Task: estimate the r²SCAN result for AgTcO3 [Pm-3m].
Answer: total magnetic moment per atom 0.00 μ_B/atom

Q: What does r2SCAN, from the Fermi surface give for CsRuPt3P2 [Amm2]?
A: The mean plasma energy ħω_p is 2.20 eV.

Q: What does r²SCAN give for TeO2 [Fdd2, No. 43]?
A: The total magnetic moment per atom is 0.00 μ_B/atom.

Q: What does r2SCAN+rVV10 give for InSnTe2 [R-3m, No. 166]?
A: The D_calc is 6.62 g/cm³, the energy relative to competing phases is 40 meV per atom, the cohesive energy of the solid is 3.10 eV atom⁻¹ and the DOS at EF is 0.43 per eV per atom.

Task: estimate the r2SCAN with the coupling to phonons result for LiSn2As2 [R-3m, No. 166].
Answer: γ (r2SCAN) 6.63 mJ/(mol K²)

Q: What does r²SCAN give for CaN8 [I4/mmm, No. 139]?
A: The formation energy from the elements is -0.19 eV atom⁻¹.

Task: estimate the r²SCAN result for InSn2SbO8 [C2/m, No. 12].
Answer: cell volume per atom 12.2 Å3/atom

Q: What does r2SCAN+rVV10 give for LiAsF6 [R-3, No. 148]?
A: The D_calc is 3.70 g/cm³, the energy relative to competing phases is -141 meV per atom and the cohesive energy of the solid is 3.88 eV atom⁻¹.

Q: What does GGA-PBEsol give for Mo2OsB2 [Pnnm, No. 58]?
A: The full-QHA αV/3 at 300 K (PBEsol) is 6.5 ×10⁻⁶ K⁻¹ and the PBEsol share of the thermal expansion from γ > 0 modes offset by γ < 0 modes at 300 K is 0.0 %.

Task: estimate the HSE result for SrCdO2 [I41/amd, No. 141].
Answer: cell volume per atom 15.0 Å3/atom

Task: estimate the r²SCAN result for CsCl-type LaAg.
Answer: D_calc 7.37 g/cm³, energy relative to competing phases 8 meV per atom, cohesive energy of the solid 3.66 eV atom⁻¹ and DOS at EF 0.75 per eV per atom

Task: estimate the r²SCAN result for NaAlTe2 [Pna21, No. 33].
Answer: formation energy from the elements -0.83 eV atom⁻¹